DFT results

- NiAs-type CoSb: r2SCAN elastic shear modulus 75 GPa, Young's modulus 185 GPa
- vanadium tungsten tin arsenide V3W13SnAs [Amm2]: r2SCAN (remark: the magnetic order is undecided) largest atom-resolved magnetic moment 0.59 μ_B, net magnetization 0.00 T, absolute spin polarisation at the Fermi level 0.00 %, min(E_non-FM) − E_FM -1 meV per magnetic atom
- yttrium iron silicide YFe3Si2 [P6/mmm], (21-30)-oriented surface: r2SCAN vacuum work function 3.59 eV
- nickel rhodium oxide NiRh3O8 [Immm]: r2SCAN heat of formation -0.91 eV/atom
- CuGaSiSe4 [I-4], arsenic incorporated on the selenium sublattice: derived from HSE06, and from the study of a defect (r2SCAN, against HSE06's band edges) depth of the dopant acceptor level from the nearest band edge 0.64 eV
- thorium nickel germanide ThNiGe2 [Cmcm], (131)-oriented surface: r2SCAN (remark: on (131), C next to Th, H to Ni and Th) adsorption energy ΔE_ads of CH4 dissociated into neighboring fragments, calculated with r2SCAN 0.95 eV
- TaMo5HTe8 [P-1], (001)-oriented surface: RPBE O adsorption energy (RPBE) -0.52 eV, C adsorption energy (RPBE) 3.04 eV, RPBE adsorption energy difference E_ads(C) − E_ads(O) 3.57 eV
- MoNiPd [Pmmn], (032) surface, no spin: r2SCAN (remark: perhaps lowered by a distortion) γ_surf 2.30 J m⁻²
- Ti7Ta2Sn2C6As2 [P2/m]: PBEsol average volume per atom 13.4 Å³ per atom
- Hf-Pd-Au compound Hf4PdAu [Cmmm]: r2SCAN mass per unit volume 14.21 g/cm^3, energy above the convex hull of competing phases 7 meV per atom, E_coh per atom 5.98 eV/atom, density of states at the Fermi level 0.64 per eV per atom
- chalcopyrite ZnSnN2: DD-r2SCANH with spin-orbit coupling minimum direct energy gap less the fundamental gap with the dielectric-dependent hybrid DD-r²SCANH 0.00 eV
- copper aluminum oxide CuAl3O6 [R-3]: HSE06 calculated electronic band gap 2.69 eV
- SrCa3N2F2 [Pmmn]: HSE06 total magnetic moment per atom 0.00 μB/atom
- beryllium gallium aluminum oxide BeGaAlO4 [Pnma], interstitial fluorine: the study of a defect (r2SCAN, against HSE06's band edges, with one trapped carrier's self-interaction removed) ΔE_f of the defect at midgap under optimal growth conditions for its formation 3.72 eV, F_i formation energy (E_F at midgap, elemental F reference) 0.78 eV
- Na2BiSbO6 [P2_1/c], (100)-oriented surface: r2SCAN E_vac − E_VBM 6.98 eV
- HfZr4Ti2TcSe16 [C2/m]: HSE06 calculated electronic band gap 0.39 eV